According to r²SCANh, monoclinic ScGaO₃ [C2/m, monoclinic] has a computed bandgap energy of 5.14 eV.
At the HSE06 level, rhombohedral Sc₆TeO₁₂ [R3̄, rhombohedral] shows a computed bandgap energy of 5.57 eV.
At the an optimally tuned hybrid with spin-orbit coupling level, α-Y₂TiO₅ shows a computed bandgap energy of 6.05 eV.
According to r²SCAN, rhombohedral lithium selenate [R3̄, rhombohedral] has a computed bandgap energy of 4.93 eV.
According to HSE06, triclinic Ag₂CuAsO₄ [P1, triclinic] has a computed bandgap energy of 1.05 eV.
At the DD-r²SCANH with spin-orbit coupling level, Sr2Si5N8 [Pmn21] shows a computed bandgap energy of 5.35 eV. Measurements on Sr2Si5N8 (Pmn21) find an optical gap of 4.4 eV (approximate, reflection spectrum).
At the HSE06 level, cubic Mo₃Zn₃N [Fd3̄m, cubic] shows a computed bandgap energy of 0.00 eV.
At the r²SCAN level, monoclinic YBiO₄ [P2/c, monoclinic] shows a computed bandgap energy of 1.18 eV.
At the r²SCAN+rVV10 level, RbAg3Te2 [P-1] (no spin) shows a computed bandgap energy of 0.61 eV.
At the HSE06 level, tetragonal Ag₂MgSnTe₄ [I4̄2m, tetragonal] shows a computed bandgap energy of 0.84 eV.
According to r²SCAN0, β-Ga2O3 [C2/m] has a computed bandgap energy of 5.57 eV. In the lab, it shows a band gap of 4.7 eV (β).
At the HSE06 level, trigonal InSiS₃ [P3̄1m, trigonal] shows a computed bandgap energy of 2.10 eV.